Simulation summary

Q: What does r2SCAN+rVV10 give for triclinic C12H17ClO3 (P-1)?
A: The hole effective mass along [101] is 20 mₑ and the effective mass of holes at an angle of 22° to [10−1] is 28 mₑ.

Q: What does r²SCAN give for LaAu2Ge2 (P4/nmm)?
A: The unscreened Drude plasma frequency ħω_p is 4.39 eV, the minimum unscreened ħω_p over polarizations is 3.46 eV, the first (lowest) plasmon energy is 12.86 eV, the αs (opaque sample) is 41 %, the visible light transmittance of a 10 nm film is 21 % and the energy width ΔE of the hyperbolic window is 0.00 eV.

Q: What does HSE give for monoclinic K3Tl2AcO6 (C2/m)?
A: The calculated minimum direct energy gap is 2.36 eV, the calculated band gap including spin-orbit coupling is 1.88 eV and the calculated Eg^dir (with SOC) is 2.31 eV.

Task: estimate the r²SCAN result for Mn3FeAsP3 (Pm).
Answer: second-order elastic constant C44 93.5 GPa, second-order elastic constant C55 127 GPa, second-order elastic constant C66 130 GPa, second-order elastic constant C15 -13.9 GPa, second-order elastic constant C25 6.4 GPa and second-order elastic constant C35 15.7 GPa

Task: estimate the r²SCAN result for X2-Sc2SiO5.
Answer: electron effective mass along b 2.5 mₑ and electron mass parallel to the c-axis 2.7 mₑ

Task: estimate the r²SCAN result for orthorhombic PdPt2AuO6 (Cmmm).
Answer: closest Pd–O contact distance 1.99 Å, closest Pt–O contact distance 2.02 Å and closest Au–O contact distance 2.28 Å

Task: estimate the r²SCAN result for orthorhombic LaMnNi4 (Cmmm).
Answer: reflectivity (450 nm) 55 %, reflectivity (550 nm) 56 %, reflectivity (633 nm) 59 % and reflectivity (650 nm) 60 %

Q: What does r²SCAN give for hexagonal YGaO3 (P63cm)?
A: The per-atom electron population of the occupied O(2p) states is 4.9 and the barycentre of the filled part of the O 2p band referenced to the valence band edge Ev is -1.69 eV.

Q: What does r2SCAN+rVV10 give for C8H3B2Br4MnO3 (P-1)?
A: The average partial charge on manganese by Bader partitioning is 1.05 e, the average partial charge on hydrogen by Bader partitioning is 0.12 e, the average partial charge on boron by Bader partitioning is 1.89 e, the average partial charge on carbon by Bader partitioning is 0.10 e, the average partial charge on oxygen by Bader partitioning is -1.20 e and the average partial charge on bromine by Bader partitioning is -0.60 e.

Task: estimate the r2SCAN+rVV10 result for monoclinic K3SmDy2S6 (C2/m).
Answer: closest Dy–S contact distance 2.76 Å, closest Sm–S contact distance 2.81 Å and closest K–S contact distance 3.14 Å

Q: What does r²SCAN give for monoclinic WMo2 (C2/m)?
A: The interband imaginary permittivity ε″ at 3 eV is 24 and the interband imaginary permittivity ε″ at 5 eV is 26.

Q: What does r²SCAN give for Mg3NiIr2In3 (P-62m)?
A: The lightness (L*) is 80, the a* (CIELAB colour) is 1, the CIELAB b* (+ yellow, − blue) is 9 and the chroma (C*ab) is 9.

Task: estimate the r²SCAN result for NaBi3O4Br2 (Amm2).
Answer: per-atom electron population of the occupied Bi(6s) states 1.7, barycentre of the filled part of the Bi 6s band referenced to the valence band edge Ev -8.24 eV, per-atom electron population of the occupied Bi(6p) states 1.4, barycentre of the filled part of the Bi 6p band referenced to the valence band edge Ev -3.21 eV, per-atom electron population of the occupied O(2p) states 5.0 and barycentre of the filled part of the O 2p band referenced to the valence band edge Ev -2.33 eV

Q: What does r2SCAN+rVV10 give for trigonal PdSeS (P3m1)?
A: The closest Pd–S contact distance is 2.43 Å and the closest Pd–Se contact distance is 2.49 Å.

Task: estimate the r²SCAN result for rhombohedral Rb3Tl3PbO8 (R-3m).
Answer: hole effective mass in the ab plane 2.2 mₑ and effective hole mass along the crystallographic c axis 7.4 mₑ

Task: estimate the r2SCAN+U result for monoclinic Na4CoTeO6 (P2/c).
Answer: hole effective density of states (Nv) at room temperature 1.2e+21 per cm³, E(VB) − E(VB−1) in the spin channel of the valence-band maximum 0.00 eV and separation of the valence-band edges of the two spin channels 0.04 eV

Task: estimate the r²SCAN result for orthorhombic Pd8In2Se (Immm).
Answer: real part of the dielectric constant at a wavelength of 633 nm -6.7 and imaginary part of the dielectric function at 633 nm 20

Task: estimate the r²SCAN result for Sc2Pd4ZnSn (R-3m).
Answer: interband imaginary permittivity ε″ at 3 eV 10 and interband imaginary permittivity ε″ at 5 eV 11

Task: estimate the r2SCAN+rVV10 shifted to the HSE06 gap result for Na6Ge2Se7 (C2/c).
Answer: refractive index at 589 nm at 52° to the c axis 2.33, refractive index n along [010] at λ = 589 nm 2.36 and refractive index at 589 nm in a direction 37° from the a axis 2.41

Task: estimate the r²SCAN result for trigonal CaMgAu2Al2 (P-3m1) (remark: metallic, and in good metals electrons carry most of the heat).
Answer: Pugh's ratio B/G 1.96, longitudinal sound velocity vL 4.16 km/s, transverse wave speed cT 2.29 km/s, average elastic wave velocity vm 2.55 km/s, Debye characteristic temperature 279 K and minimum phonon thermal conductivity 0.65 W m-1 K-1

Q: What does r2SCAN+rVV10 give for BaSrSn2Se4 (P2/m)?
A: The electron effective mass along [100] is 0.21 mₑ, the electron effective mass along b is 0.21 mₑ and the conduction-band effective mass normal to the (001) plane is 0.75 mₑ.

Q: What does r2SCAN+rVV10 give for LaYNBr3 (C2/m)?
A: The atomic volume is 27 Å^3/atom.

Task: estimate the r2SCAN+U+rVV10 result for CuNiI4 (C2).
Answer: density of states effective mass for electrons 5.4 mₑ, effective density of states for electrons at room temperature 3.1e+20 per cm³, energy offset of the next same-spin conduction band 0.92 eV, valence-band hole effective mass 1.9 mₑ, m*_DOS,h 2.4 mₑ and hole effective density of states (Nv) at room temperature 9.2e+19 per cm³

Q: What does r²SCAN give for rhombohedral Pa4NpO10 (R-3m)?
A: The per-atom electron population of the occupied Pa(6d) states is 1.4, the occupied Pa 6d band center relative to the Fermi level is -6.99 eV, the per-atom electron population of the occupied Pa(5f) states is 1.7, the occupied Pa 5f band center relative to the Fermi level is -3.35 eV, the per-atom electron population of the occupied Np(6d) states is 1.2 and the occupied Np 6d band center relative to the Fermi level is -6.14 eV.